Calculated properties

Formula, Case, Theory, Remark, "d_TS(H–C), reacting atoms [Å]", "d_TS(In–O), reacting atoms [Å]", "d_TS(O–H), reacting atoms [Å]", "d_TS(In–C), reacting atoms [Å]"
amorphous HfO2 with 6.7 OH per nm², "reaction O-H* + InMe3 → O-InMe2* + CH4 (InMe3 = trimethylindium) at a full inhibitor layer of aniline (bound by aniline + OH* → C6H6N* + H2O; 4.2 per nm²), less one molecule per cell,, 1.19 nm² cell", r²SCAN+rVV10, one patch of a glass that a learned potential made, 1.45, 2.30, 1.19, 2.38